Simulation summary

N loss from TiNCl₂* to give TiCl₂* and N* on N/Ti-terminated TiN(100); optB88-vdW//rev-vdW-DF2 (remark: the same calculation in rev-vdW-DF2 missed its lab check); transition-state energy relative to the adsorbed reactant: 2.93 eV
breakdown of CH₃OH* into CH₃* and OH* on an Mo(110) surface carrying a preadsorbed Br layer of 6.2 atoms per nm², 1.12 nm² surface supercell; RPBE//rev-vdW-DF2 (remark: a structure isn't fully relaxed); transition-state energy relative to the adsorbed reactant: 1.56 eV; reverse activation barrier from the separately adsorbed products: 2.64 eV; E_TS relative to the gas-phase reactant: 1.52 eV; difference in gas-referenced transition-state energy between the covered and clean surfaces (covered − clean): 0.54 eV
TiSi₂(131) surface step SiClF₂(ad) → SiF₂(ad) + Cl(ad) (Strukturbericht C54, Si/Ti-terminated, cell edges a < b < c); r²SCAN+rVV10//rev-vdW-DF2 (remark: the same calculation in rev-vdW-DF2 missed its lab check); transition-state energy relative to the adsorbed reactant: 0.01 eV
reaction SiCl₃CH₃* → CH₃* + SiCl₃* on Ru/Si-terminated CsCl-type RuSi(110); optB88-vdW//rev-vdW-DF2 (remark: the same calculation in rev-vdW-DF2 missed its lab check; DFT didn't follow the whole path; an earlier saddle may be higher; further bonds break past the saddle); transition-state energy relative to the adsorbed reactant: 0.89 eV; E_TS relative to the gas-phase reactant: 0.36 eV
transfer of SiI₂ from adsorbed cyclo[C(CH₃)(SiI₂)CHCHCHCH] to the Si-terminated (011) face of PtSi (axis order b < a < c) to leave an adsorbed MeCp ligand; r²SCAN+rVV10//rev-vdW-DF2 (remark: the same calculation in rev-vdW-DF2 missed its lab check); transition-state energy relative to the adsorbed reactant: 1.52 eV
loss of one F atom from adsorbed SiF₂I to the surface, forming SiFI* and F*, on Si-terminated NiSi₂(111); r²SCAN+rVV10//rev-vdW-DF2 (remark: the same calculation in rev-vdW-DF2 missed its lab check); transition-state energy relative to the adsorbed reactant: 1.07 eV
reaction Ru(acac)3* → Ru(CH3C(O)CC(CH3)O)(acac)2* + H* on Al-terminated RuAl(100), acac: acetylacetonate; RPBE//rev-vdW-DF2 (remark: a much lower path may exist); transition-state energy relative to the adsorbed reactant: 3.02 eV; E_TS relative to the gas-phase reactant: 2.16 eV
reaction Mo(N(CH3)2)2* → Mo(N(CH3)2)* + N(CH3)2* on Si-terminated Mo3Si(110); rev-vdW-DF2 (remark: this method missed its lab check); transition-state energy relative to the adsorbed reactant: 0.72 eV
surface reaction CH₂OH(a) → CHOH(a) + H(a) on the Si termination of hexagonal MoSi₂(10-11); rev-vdW-DF2 (remark: this method missed its lab check; the surface itself rearranges); transition-state energy relative to the adsorbed reactant: 0.96 eV
the reaction AlH3(N(CH3)3)* → AlH3* + N(CH3)3* on Al/Ni-terminated NiAl(110) precovered with 2.4 acac per nm², 1.64 nm² cell, acac: acetylacetonate; r²SCAN+rVV10//rev-vdW-DF2 (remark: the same calculation in rev-vdW-DF2 missed its lab check on clean surfaces' barriers); transition-state energy relative to the adsorbed reactant: 0.61 eV; E_TS relative to the gas-phase reactant: -1.57 eV
the reaction Al(N(CH3)2)2(Cp)* → Al(N(CH3)2)(Cp)* + N(CH3)2* on Al/Co-terminated CoAl(110); optB88-vdW//rev-vdW-DF2 (remark: the same calculation in rev-vdW-DF2 missed its lab check; the program warned about an electronic state); transition-state energy relative to the adsorbed reactant: 0.71 eV
the reaction AlBrI* → AlBr* + I* on Al-terminated Al3Ti(110); optB88-vdW//rev-vdW-DF2 (remark: the same calculation in rev-vdW-DF2 missed its lab check; the top lies below the separated reactants or products); transition-state energy relative to the adsorbed reactant: 0.23 eV
loss of one F atom from adsorbed RhF₅ to the Al/Rh-terminated RhAl(110) surface, leaving RhF₄* and F*; r²SCAN+rVV10//rev-vdW-DF2 (remark: the same calculation in rev-vdW-DF2 missed its lab check); transition-state energy relative to the adsorbed reactant: 0.08 eV
loss of one I atom from adsorbed SiIOCH₃ to the surface, forming SiOCH₃* and I*, on Si-terminated NbSi₂(10-12); optB88-vdW//rev-vdW-DF2 (remark: the same calculation in rev-vdW-DF2 missed its lab check; the surface itself rearranges); transition-state energy relative to the adsorbed reactant: 0.18 eV
C–H bond cleavage in adsorbed 1,3-cyclohexadiene to give cyclo[CH₂CHCHCHCHCH]* and H* on Ir(211), chd: 1,3-cyclohexadiene; rev-vdW-DF2 (remark: this method missed its lab check); transition-state energy relative to the adsorbed reactant: 0.52 eV; E_TS relative to the gas-phase reactant: -2.90 eV
reaction TiH(N(CH3)2)2Cl* → Ti(N(CH3)2)2Cl* + H* on Al-terminated γ-TiAl(110); r²SCAN+rVV10//rev-vdW-DF2 (remark: the same calculation in rev-vdW-DF2 missed its lab check; the slab's lower magnetic state isn't used); transition-state energy relative to the adsorbed reactant: 0.28 eV